Computed values

r2SCAN ΔSCF on r2SCAN+rVV10 geometries predicts that a C atom (in C4H12NSi; bonded to 3 H and C; one of 2 alike) of the adsorbed product of the step O-H* + SiH2(NEt2)2 → O-SiH2(NEt2)* + HNEt2 on hydroxyl-covered monoclinic HfO<sub>2</sub>(-111) with OH densities of 2.3 nm⁻² (terminal) and 2.3 nm⁻² (bridging) (surface coverage 0.76 nm⁻²) (remark: its lab check passed, but had no case like this; the product may have lower forms) has a C 1s core ionization energy (relative to the vacuum level of the surface with no adsorbate, calibrated using one experimental peak) of 289.79 eV.
HSE06 ΔSCF on r2SCAN+rVV10 geometries gives a C atom (in C7H9Mn; bonded to H, 2 C and Mn; one of 4 alike) of the adsorbed product of the step O-H* + Mn(EtCp)2 → O-Mn(EtCp)* + EtCpH on α-cristobalite SiO<sub>2</sub>(101) with 4.9 Q³ silanols/nm² (surface coverage 0.61 nm⁻²) (remark: its lab check passed, but had no case like this; the product may have lower forms) a C 1s core ionization energy (relative to the vacuum level of the surface with no adsorbate, calibrated using one experimental peak) of 289.43 eV.
RPBE ΔSCF on r2SCAN+rVV10 geometries gives a C atom (in CO; bonded to O, and to 3 Co of the surface) of the adsorbed product of the step Mo(CO)6 → Mo(CO)5* + CO* on clean Co(0001) (surface coverage 1.19 nm⁻²) (remark: its lab check passed, but had no case like this; the product may have lower forms) a C 1s BE (vs. E<sub>F</sub>, one-point calibration to experiment) of 285.13 eV.
RPBE ΔSCF on r2SCAN+rVV10 geometries gives a C atom (in C2H6Al; bonded to 3 H and Al; one of 2 alike) of the adsorbed product of the step AlMe3 → AlMe2* + Me* on bare Au(111) (coverage 0.86 per nm²) (remark: its lab check passed, but had no case like this; the real surface's full reconstruction is left out; the product may have lower forms) a C 1s BE (vs. E<sub>F</sub>, one-point calibration to experiment) of 282.87 eV.
PBEsol ΔSCF on r2SCAN+rVV10 geometries gives a C atom (bonded to 3 H and N; one of 8 alike) of intact adsorbed Zr(NMe2)4 on clean W(110) (surface coverage 0.88 nm⁻²) (remark: its lab check passed, but had no case like this; at best metastable, as a reacted form is lower) a C 1s BE (vs. E<sub>F</sub>, one-point calibration to experiment) of 285.46 eV.
r2SCAN ΔSCF on r2SCAN+rVV10 geometries gives a C atom (in CF2; bonded to 2 F, and to C and Si of the surface) of reacted CF2 (turned into C2H3F2 (with CH3 from the slab, on Si)) on CH<sub>3</sub>-terminated Si(111) (one CH<sub>3</sub> per surface Si atom) (surface coverage 0.87 nm⁻²) (remark: other products may be lower) a C 1s core ionization energy (relative to the vacuum level of the surface with no adsorbate, calibrated using one experimental peak) of 292.49 eV.
r2SCAN ΔSCF on r2SCAN+rVV10 geometries gives a C atom (in C7H9Ru; bonded to 3 H and C) of the adsorbed product of the step Ru(EtCp)2 → Ru(EtCp)* + EtCp* on (2×2)-O_fcc/Ir(111) at θ_O = 0.25 (surface coverage 0.98 nm⁻²) (remark: its lab check passed, but had no case like this; the product may have lower forms) a C 1s BE (vs. E<sub>F</sub>, one-point calibration to experiment) of 284.68 eV.
RPBE ΔSCF on r2SCAN+rVV10 geometries predicts that a C atom (bonded to H and C, and to 2 Ru of the surface) of intact adsorbed C2H2 on H-covered Ru(0001) (θ = 1 ML, fcc sites) (surface coverage 0.99 nm⁻²) (remark: at best metastable, as a reacted form is lower; a bond of the surface opens) has a C 1s BE (vs. E<sub>F</sub>, one-point calibration to experiment) of 283.65 eV.
r2SCAN ΔSCF on r2SCAN+rVV10 geometries predicts that a C atom (in C3H10NSi; bonded to 3 H and Si; one of 3 alike) of reacted SiMe3(NHSiMe3) (split into C3H9Si (on Si) and C3H10NSi (on Si)) on bare NiSi(010), in the setting Pnma, whose b is the shortest axis (coverage 0.44 per nm²) (remark: its lab check passed, but had no case like this; the thin slab distorts; the surface is metastable, as it has a lower form; other products may be lower; a charge-transfer final state, so the main line may lie higher) has a C 1s BE (vs. E<sub>F</sub>, one-point calibration to experiment) of 284.31 eV.
PBEsol ΔSCF on r2SCAN+rVV10 geometries predicts that a C atom (bonded to 3 H and C; one of 2 alike) of intact adsorbed iPrOH on hydroxylated h-La<sub>2</sub>O<sub>3</sub>(0001) with 10.0 OH nm⁻² (surface coverage 0.83 nm⁻²) (remark: its lab check passed, but had no case like this; one of several forms of this termination; the surface is metastable, as it has a lower form; a little less sure, as it converged slowly) has a C 1s core ionization energy (relative to the vacuum level of the surface with no adsorbate, calibrated using one experimental peak) of 289.08 eV.
LAK ΔSCF on r2SCAN geometries gives a C atom (bonded to 5 Ti at 2.02 to 2.12 Å and 1 La at 2.60 Å; bonded to the added La; 2.1 Å into the electrode from the electrode's outer plane) at La on Ti's site (0.5 Å outside the electrode's outer plane) in a stack of monoclinic HfO2(001) between Ti3AlC(001) electrodes (remark: atoms' shifts narrowly missed their lab check; one small model of the interface; atoms move off their sites; the stack's own moments are left out) a Fermi-level-referenced C 1s binding energy (calibrated with one measured line) of 281.78 eV and a C 1s core-electron binding energy (CEBE) minus its mean inside the electrode without the defect of -0.22 eV.
RPBE ΔSCF on r2SCAN+rVV10 geometries predicts that a C atom (in C2H6ClSi; bonded to 3 H and Si; one of 2 alike) of reacted SiMe2Cl2 (split into C2H6ClSi (on Si and Ti) and Cl (on Ti)) on clean (001) face of TiSi<sub>2</sub> in the C54 structure (surface coverage 0.64 nm⁻²) (remark: its lab check passed, but had no case like this; the thin slab distorts; the surface is metastable, as it has a lower form; other products may be lower) has a C 1s BE (vs. E<sub>F</sub>, one-point calibration to experiment) of 284.65 eV.
PBEsol ΔSCF on r2SCAN+rVV10 geometries gives a C atom (in C2H5S; bonded to 3 H and C) of reacted EtSH (split into C2H5S (on Zn) and H (on O)) on bare wurtzite ZnO(10-10) (coverage 0.75 per nm²) (remark: its lab check passed, but had no case like this; other products may be lower) a C 1s core ionization energy (relative to the vacuum level of the surface with no adsorbate, calibrated using one experimental peak) of 289.82 eV.
HSE06 ΔSCF on r2SCAN+rVV10 geometries gives a C atom (bonded to 3 H and S) of intact adsorbed MeSH on TiO<sub>2</sub>(101) (anatase, clean surface) (surface coverage 0.86 nm⁻²) (remark: its lab check passed, but had no case like this) a C 1s core ionization energy (relative to the vacuum level of the surface with no adsorbate, calibrated using one experimental peak) of 291.15 eV.
HSE06 ΔSCF on r2SCAN+rVV10 geometries predicts that a C atom (in C2H5Zn; bonded to 3 H and C) of the adsorbed product of the step O-H* + ZnEt2 → O-ZnEt* + C2H6 on (0001) face of beta-Si<sub>3</sub>N<sub>4</sub> bearing 6.0 OH and 6.0 NH species per square nanometre (surface coverage 0.67 nm⁻²) (remark: its lab check passed, but had no case like this; the surface is metastable, as it has a lower form; the product may have lower forms) has a C 1s core ionization energy (relative to the vacuum level of the surface with no adsorbate, calibrated using one experimental peak) of 290.03 eV.
r2SCAN ΔSCF on r2SCAN+rVV10 geometries predicts that a C atom (bonded to 2 H, C and Ga, and to Ta of the surface) of intact adsorbed GaEt3 on clean, distorted cubic TaN(100) surface (surface coverage 0.65 nm⁻²) (remark: its lab check passed, but had no case like this; the thin slab distorts; the surface is metastable, as it has a lower form; the slab is probably too thin, so it may be 0.4 eV off) has a C 1s BE (vs. E<sub>F</sub>, one-point calibration to experiment) of 284.60 eV.